DFT results

Bi1 La3 Sb3 Y1 (Amm2, orthorhombic) was studied in BLYP (remark: doubtful: it includes the strain energy of another functional's geometry), where its energy of mixing from La3YSb4 and La3YBi4 in the Cmmm structure equals 0.421 meV/atom.